Crystal & Symmetry & Case & Functional & Remark & Theoretical smallest direct gap [eV] & experiment \\
\hline
K$_2$NaNbSe$_4$ & I$\bar{4}$2m & (001) surface, t$_{film}$ = 10.9 Å & TASK & - & 2.314 & - \\
ZrSe$_2$Br$_2$ & P$\bar{1}$ & two-dimensional structure, 2-layer & HSEsol & - & 2.189 & - \\
Pb5S2I6 & C2/m & sheet, 2 layers & r2SCAN+rVV10 & - & 2.304 & bulk Pb5S2I6 (C2/m): optical gap 2.0 eV (single crystal, 298 K, approximate value, reflectance) \\
YAgS$_2$ & P2/m & (100) surface, t$_{film}$ = 13.0 Å & HISS & - & 3.568 & - \\
CsLiTiF$_6$ & P312 & (11$\bar{2}$0) surface, t$_{film}$ = 5.3 Å & r²SCAN & - & 5.434 & - \\
PbB2Se4 & I422 & - & HISS+SOC & - & 2.297 & - \\
BeO & P6$_3$/m & (0001) surface, t$_{film}$ = 6.9 Å & TASK & doubtful: the result may have an error that comes from the set-up or the analysis & 7.782 & bulk BeO (bromellite, P63mc): band gap 10.2 eV \\
RbClF & I4/mmm & (110) surface, t$_{film}$ = 8.4 Å & DFT-LDA & - & 3.142 & - \\